Calculated properties

Within r2SCAN, a (100)-oriented surface of tetragonal SrNbO3 in I4/mcm (film 8.5 angstroms in thickness) is found to have a density of states within about 0.2 eV of the Fermi level of 0.387 states/eV per atom.